{"formula": "Fe5Ti3O12", "sg": "P1", "case": "transition: Curie", "xc": "r²SCAN disordered spins, mean field", "mean-field Curie temperature from disordered spins [K]": 545}
{"formula": "MnH2", "sg": "I4/mmm", "case": "transition: Curie", "xc": "PBE disordered spins, mean field", "mean-field Curie temperature from disordered spins [K]": 1265}
{"formula": "Fe6ZnInH2", "sg": "Fm-3m", "case": "transition: Curie", "xc": "PBE disordered spins, mean field", "mean-field Curie temperature from disordered spins [K]": 1461}
{"formula": "L21 Rh2MnSi", "case": "transition: Curie", "xc": "PBE disordered spins, mean field", "mean-field Curie temperature from disordered spins [K]": 525}